Crystal	Space group	System	Functional	Workfunction [eV]
HoScB₄	P6/mmm	(112̄4) surface	r²SCAN	3.4
Pd₃Se₈	R3̄	(112̄0) surface	r²SCAN	5.2